## the gas-phase protolysis Ni(acac)2 + HI → Ni(acac)I + Hacac, Hacac: acetylacetone (enol), acac: acetylacetonate
r²SCAN-D4//ωB97X-D3(BJ) (ωB97X-V for some structures) results
remark: the same calculation in ωB97M-V missed its lab check on activation energies; the saddle lies below the separated products; a ground state's spin is unsure
activation enthalpy at 298 K relative to the separated reactants on the triplet surface: -25.1 kJ/mol

## gas-phase abstraction Pt(CH3)2(cod) + Br → Pt(cyclo[CH2CH2CHCHCH2CHCHCH])(CH3)2 + HBr, cod: 1,5-cyclooctadiene
PBE0-D3(BJ)//ωB97X-D3(BJ) results
remark: the same calculation in ωB97M-V missed its lab check on activation energies; the saddle lies below the separated products
doublet TS enthalpy relative to isolated reactants (T = 298 K): -25.1 kJ/mol

## vapor-phase reaction Cp₂MoH₂ + SiCl₄ ⟶ Cp₂Mo(H)Cl + SiHCl₃
ωB97M-V//ωB97X-D3(BJ) results
remark: not checked against measurements
singlet TS enthalpy relative to isolated reactants (T = 298 K): 136.4 kJ/mol

## reaction of Mo(OH)₃Cl₂ with H₂O to form Mo(OH)₄Cl and HCl in the gas phase
ωB97M-V//ωB97X-D3(BJ) results
remark: this method missed its lab check on activation energies
doublet TS enthalpy relative to isolated reactants (T = 298 K): 15.5 kJ/mol